First-principles data

| Compound | Case | Functional | Remark | Vertical emission energy if radiative (hole capture at charge -2) [eV] |
|---|---|---|---|---|
| baddeleyite-type HfO2 | pair made of W replacing Hf and the H interstitial (W_Hf–H_i), total magnetic moment 2 μB for q = -1 and 1 μB for q = -2, metastable configuration at q = -1 | DD-r2SCAN | the host also self-traps holes; such values missed their lab check | 3.82 |